{"compound": "Cd₂SSe", "space_group": "P4̄m2", "system": "+4.5% isotropic strain within the (110) plane", "method": "r²SCAN", "lattice parameter a [angstrom]": 4.203, "unit-cell parameter c [angstrom]": 6.277, "density [g/cc]": 5.064, "mean nearest-neighbour distance [angstrom]": 2.603, "distance from cadmium to the closest atom in its first coordination shell [angstrom]": 2.582, "distance from cadmium to the furthest atom in its first coordination sphere [angstrom]": 2.665}